Simulation summary

Crystal  Symmetry  System  Method  on-site magnetic moment of the solute [Bohr magnetons]  Difference in total spin moment between the defective and perfect supercells, M(defect) − M(perfect) [Bohr magnetons]
hcp Co  P63/mmc  Mn on Co's site next to a vacancy of Co, in the lowest form on its migration path  RPBE  -3.1  -7.4